According to r²SCAN, an O atom (bonded to 1 In, 1 Ga and 1 Zn at 1.84 to 2.04 Å) in amorphous InGaZnO4 of low density (5.53 g/cm³) (defect-free, quenched sample 7) (remark: such values missed their lab check; a learned potential made the glass) has a ¹⁷O C_Q of 5.69 MHz and an electric-field-gradient (EFG) asymmetry η of 0.35.